{"compound": "Pt2Zr2Se7Te", "space_group": "P3m1", "system": "Sc(Zr) (site 1 of 2), site fraction 1/6", "method": "DFT-LDA", "remark": "doubtful: it includes the strain energy of another functional's geometry", "substitution energy [eV]": -0.56}
{"compound": "La2GeI2", "system": "Se substituting for I in a sheet, 1 in 14", "method": "r2SCAN meta-GGA", "substitution energy [eV]": 0.72}
{"compound": "Sn3Nb2S6Se4", "space_group": "P1", "system": "In(Sn) (next to 4 S and 2 Se), site fraction 1/6", "method": "r2SCAN+D3(BJ)", "substitution energy [eV]": -0.21}
{"compound": "CdP2", "space_group": "Pna21", "system": "Co substituting for P (site 2 of 2), 1 in 16", "method": "r2SCAN meta-GGA", "substitution energy [eV]": 2.73}
{"compound": "Al5Cu2Co2Ir", "space_group": "C2/m", "system": "Si(Al) (next to 3 Al, 3 Co, 3 Cu and 2 Ir), site fraction 1/15", "method": "DFT-LDA", "remark": "doubtful: it includes the strain energy of another functional's geometry", "substitution energy [eV]": -0.18}
{"compound": "V2TiSi6", "space_group": "C222", "system": "Nb(V), site fraction 1/8", "method": "r2SCAN+rVV10", "remark": "doubtful: it includes the strain energy of another functional's geometry", "substitution energy [eV]": -0.09}
{"compound": "zinc telluride", "space_group": "P6422", "system": "Pb(Zn), site fraction 1/12", "method": "MACE-MPA-0+D3(BJ) (machine-learned potential)", "substitution energy [eV]": 0.51}
{"compound": "Mo3WS2Te6", "space_group": "P3m1", "system": "Bi(Te) (site 5 of 6), site fraction 1/18", "method": "rev-vdW-DF2", "substitution energy [eV]": 0.96}
{"compound": "Ta4ZnGaC2", "space_group": "P-6m2", "system": "Sn substituting for Ga, 1 in 4", "method": "r2SCAN+rVV10", "remark": "doubtful", "substitution energy [eV]": 0.78}
{"compound": "PtHfS2Se2", "space_group": "P3m1", "system": "As(Se) (next to 3 Pt), site fraction 1/8", "method": "r2SCAN+rVV10", "remark": "doubtful: it includes the strain energy of another functional's geometry", "substitution energy [eV]": 0.96}
{"compound": "zinc-blende GaSb", "space_group": "F-43m", "system": "Te substituting for Ga, 1 in 16", "method": "HSE06 hybrid DFT", "remark": "doubtful", "substitution energy [eV]": 3.06}
{"compound": "Au3LiNa2", "space_group": "P63/mmc", "system": "Ag(Na), site fraction 1/12", "method": "PET-OMAD-S (machine-learned potential)", "substitution energy [eV]": 0.60}
{"compound": "AlTa2Zr2C3", "space_group": "P3m1", "system": "B(C) (site 4 of 6), site fraction 1/24", "method": "HSE06 hybrid DFT", "substitution energy [eV]": 0.57}
{"compound": "double perovskite strontium aluminum tantalate", "space_group": "Fm-3m", "system": "Au(Ta), site fraction 1/4", "method": "r2SCAN meta-GGA", "substitution energy [eV]": 12.50}
{"compound": "AuZrGe2", "space_group": "C2/m", "system": "Cd(Au), site fraction 1/8", "method": "SevenNet-l3i5 (machine-learned potential)", "substitution energy [eV]": 0.34}
{"compound": "PbPt5Si", "space_group": "P4/mmm", "system": "Bi(Si), site fraction 1/4", "method": "SG4", "substitution energy [eV]": 3.86}
{"compound": "anti-bixbyite trimagnesium dinitride", "system": "W(Mg), site fraction 1/24", "method": "DFT (PBEsol)", "substitution energy [eV]": 4.37}
{"compound": "CsKO2", "space_group": "C2/c", "system": "Sr substituting for K, 1 in 8", "method": "r2SCAN+D3(BJ)", "remark": "doubtful", "substitution energy [eV]": -0.23}
{"compound": "hexagonal CsAlF4", "space_group": "P-62m", "system": "Sn substituting for Al, 1 in 6", "method": "rMS-RPBEl", "remark": "doubtful: it includes the strain energy of another functional's geometry", "substitution energy [eV]": 5.98}
{"compound": "Zn4Mg6Sr", "space_group": "P-6m2", "system": "Pb(Mg) (12-fold site), site fraction 1/18", "method": "DFT (PBEsol)", "substitution energy [eV]": 0.03}
{"compound": "SnPbSSe", "space_group": "Cm", "system": "Te(Se) (next to 2 Pb and 3 Sn), site fraction 1/6", "method": "N12", "remark": "doubtful: it includes the strain energy of another functional's geometry", "substitution energy [eV]": 0.46}
{"compound": "Hf5Te4", "space_group": "I4/m", "system": "Ca(Hf) (13-fold site), site fraction 1/15", "method": "r2SCAN meta-GGA", "substitution energy [eV]": -0.11}
{"compound": "ZnAgBa4", "space_group": "P4/mmm", "system": "Al(Zn), site fraction 1/4", "method": "r2SCAN+SOC", "remark": "doubtful: it includes the strain energy of another functional's geometry", "substitution energy [eV]": 0.06}
{"compound": "Ti3FeAl3Si2", "space_group": "P31m", "system": "As substituting for Si, 1 in 6", "method": "HSE06 hybrid DFT", "substitution energy [eV]": -0.06}